Calculated properties

Cu2CoSn [F-43m, no. 216] by PBEsol+DMFT => maximum long-time d-shell magnetic moment in the paramagnetic phase 0.369 Bohr magnetons, maximum equal-time d-shell moment 1.382 Bohr magnetons, effective mass enhancement 1.541